ordered Hf$_{0.5}$Zr$_{0.5}$O$_{2}$ [P$\bar{1}$], Au atom occupying a Zr lattice site (Au$_{\mathrm{Zr}}$), ordered alloy
functional: HSE
highest thermodynamically stable charge state: 1 e
lowest stable defect charge state: -3 e

wurtzite AlN [P63mc], Ag on Al's site
functional: r2SCAN with HSE06 band edges
remark: a further charge may be stable
highest thermodynamically stable charge state: 1 e
lowest stable defect charge state: -2 e

zinc-blende silicon carbide, As at an interstitial site (As$_{\mathrm{i}}$)
functional: HSE
remark: a lower state may be missing; the guest may have taken a host atom's site; a further charge may be stable; this method missed its lab check
highest thermodynamically stable charge state: 5 e

cubic boron arsenide [F$\bar{4}$3m], O atom occupying an As lattice site (O$_{\mathrm{As}}$)
functional: DD-RSH-CAM
remark: this method missed its lab check
highest thermodynamically stable charge state: 1 e
lowest stable defect charge state: -1 e

ordered Sc$_{0.125}$Al$_{0.875}$N [Cm], Co atom occupying an Al lattice site (Co$_{\mathrm{Al}}$), ordered alloy, Wyckoff position 2a, coordinated by 4 N at an average distance of 1.91 Å
functional: HSE
remark: this method missed its lab check
highest thermodynamically stable charge state: 1 e
lowest stable defect charge state: -2 e

wurtzite indium nitride, Ge atom occupying an In lattice site (Ge$_{\mathrm{In}}$)
functional: HSE
remark: a further charge may be stable; this method missed its lab check
highest thermodynamically stable charge state: 1 e
lowest stable defect charge state: 0.00 e

wurtzite beryllium oxide, Mo atom occupying a Be lattice site (Mo$_{\mathrm{Be}}$)
functional: DD-RSH-CAM
remark: a further charge may be stable; the carriers may be the host's own; a charge may not be stable
highest thermodynamically stable charge state: 4 e

cubic zinc selenide, C atom occupying a Zn lattice site (C$_{\mathrm{Zn}}$)
functional: HSE
remark: a further charge may be stable
highest thermodynamically stable charge state: 2 e
lowest stable defect charge state: -1 e

ordered Ge$_{0.25}$Si$_{0.75}$ [P$\bar{4}$m2], Sc atom occupying a Ge lattice site (Sc$_{\mathrm{Ge}}$), ordered alloy
functional: HSE
remark: this method missed its lab check
highest thermodynamically stable charge state: 1 e
lowest stable defect charge state: -1 e

trigonal tellurium [P3$_{1}$21], Cl at an interstitial site (Cl$_{\mathrm{i}}$)
functional: r2SCAN+rVV10 with HSE06 band edges
remark: a lower state may be missing; a charge may not be stable; a further charge may be stable; this method missed its lab check
highest thermodynamically stable charge state: 1 e
lowest stable defect charge state: -1 e

cubic gallium phosphide, As at an interstitial site (As$_{\mathrm{i}}$)
functional: HSE
remark: a lower state may be missing; a charge may not be stable; a further charge may be stable; the guest may have taken a host atom's site; this method missed its lab check
highest thermodynamically stable charge state: 3 e

cubic strontium titanate [Pm$\bar{3}$m], Al atom occupying a Sr lattice site (Al$_{\mathrm{Sr}}$)
functional: DD-RSH-CAM
remark: this method missed its lab check
highest thermodynamically stable charge state: 1 e
lowest stable defect charge state: 0.00 e

cubic indium oxide, F atom occupying an O lattice site (F$_{\mathrm{O}}$)
functional: HSE
remark: a further charge may be stable; this method missed its lab check
highest thermodynamically stable charge state: 1 e
lowest stable defect charge state: 0.00 e

zinc-blende aluminum antimonide, B at an interstitial site (B$_{\mathrm{i}}$)
functional: DD-RSH-CAM
remark: a lower state may be missing; the guest may have taken a host atom's site; a further charge may be stable; this method missed its lab check
highest thermodynamically stable charge state: 1 e

1T-HfS2 [P-3m1], Ta on Hf's site
functional: r2SCAN+rVV10 with HSE06 band edges
remark: this method missed its lab check
highest thermodynamically stable charge state: 1 e
lowest stable defect charge state: -1 e

alpha-germanium, substitutional F (F$_{\mathrm{Ge}}$)
functional: HSE
remark: a charge may not be stable; this method missed its lab check
highest thermodynamically stable charge state: 1 e
lowest stable defect charge state: -3 e

zinc-blende AlAs [F-43m], interstitial Mo
functional: r2SCAN with HSE06 band edges
remark: a lower state may be missing
highest thermodynamically stable charge state: 2 e
lowest stable defect charge state: 0.00 e

YAG (Y3Al5O12) [Ia-3d], S on O's site
functional: HSE
remark: a further charge may be stable
highest thermodynamically stable charge state: 6 e
lowest stable defect charge state: 0.00 e

N on Se's site beside N on Se's site in the same plane in free-standing monolayer 2H-WSe2
functional: dielectric-dependent range-separated hybrid r2SCAN
q$_{max}$ (stable charge states): 0.00 e
lowest thermodynamically stable charge state: -2 e

cuprite (cuprous oxide), Ru atom occupying a Cu lattice site (Ru$_{\mathrm{Cu}}$)
functional: HSE
highest thermodynamically stable charge state: 1 e
lowest stable defect charge state: -1 e

rutile titanium dioxide [P4$_{2}$/mnm], Bi atom occupying a Ti lattice site (Bi$_{\mathrm{Ti}}$)
functional: HSE
remark: this method missed its lab check
highest thermodynamically stable charge state: 1 e
lowest stable defect charge state: -1 e

alpha-GeTe [R3m], B on Te's site
functional: r2SCAN+rVV10 with HSE06 band edges
remark: this method missed its lab check
highest thermodynamically stable charge state: 0.00 e
lowest stable defect charge state: -3 e

3R-molybdenum disulfide, Re atom occupying a Mo lattice site (Re$_{\mathrm{Mo}}$)
functional: DD-RSH-CAM
remark: a further charge may be stable
highest thermodynamically stable charge state: 1 e
lowest stable defect charge state: 0.00 e

ordered In$_{0.125}$Al$_{0.875}$N [Cm], Ti at an interstitial site (Ti$_{\mathrm{i}}$), ordered alloy
functional: DD-RSH-CAM
remark: a lower state may be missing; a further charge may be stable; this method missed its lab check
highest thermodynamically stable charge state: 4 e
lowest stable defect charge state: 0.00 e